Computed values

formula & case & method & remark & result \\
\hline
amorphous Al2O3 with 7.2 OH per nm² & inhibitor layer of 1,2-ethanedithiol (bound by ethanedithiol + OH* → C2H5S2* + H2O), 1.11 nm² cell & r2SCAN+rVV10 & this method missed its lab check on layers' densities and losses; one patch of a glass that a learned potential made; the full layer is unfavourable at 200 °C and 100 Pa; the slab has a lower form & saturation density of molecules, until sites are exhausted or further molecules bind over 0.5 eV more weakly than the first 2.7 molecules per nm² \\
methylated a-SiO₂ slab modeling SiOCH, bearing 2.8 Si-CH₃ groups and 1.4 OH groups per nm² & inhibitor layer of FC6H4NH2 (bound by FC6H4NH2 → C6H5NF* + H*, opening a bond of the surface), A = 1.45 nm² per cell & HSE06-D3(BJ)//r2SCAN+rVV10 & r2SCAN+rVV10 missed its lab check on layers' densities and losses; one patch of a glass that a learned potential made; the slab may have a lower form; this layer may not form & saturation density of molecules, until sites are exhausted or further molecules bind over 0.7 eV more weakly than the first 1.4 molecules per nm² \\
bare TiN(100) & inhibitor layer of trimethylamine (bound by NMe3 → C3H8N* + ½ H2), 1.78 nm² cell & RPBE//r2SCAN+rVV10 & r2SCAN+rVV10 missed its lab check on layers' densities and losses; its electronic state is in doubt; this layer may not form & saturation density of molecules, until sites are exhausted or further molecules bind over 0.5 eV more weakly than the first 2.8 molecules per nm² \\
bare W(110) & inhibitor layer of iodoethane (bound by EtI → C2H4* + I* + ½ H2), 1.48 nm² cell & RPBE//r2SCAN+rVV10 & r2SCAN+rVV10 missed its lab check on layers' densities and losses; the first product reacted further & saturation density of molecules, until sites are exhausted or further molecules bind over 1.7 eV more weakly than the first 2.7 molecules per nm² \\
bare molybdenum(110) & inhibitor layer of pyridine (bound by pyridine → C5H4N* + ½ H2), A = 1.54 nm² per cell & optB88-vdW//r2SCAN+rVV10 & r2SCAN+rVV10 missed its lab check on layers' densities and losses & saturation density of molecules, until sites are exhausted or further molecules bind over 2.0 eV more weakly than the first 4.6 molecules per nm² \\